{"formula": "InGaBSb3", "sg": "Cm", "case": "[010] axis strained uniaxially by +1%", "xc": "DFT (PBE)", "cell volume per atom [Å³ per atom]": 27.7}
{"formula": "GaAlNP", "sg": "Pmm2", "xc": "MACE-MPA-0 (machine-learned potential)", "ΔEf [eV per atom]": -0.54}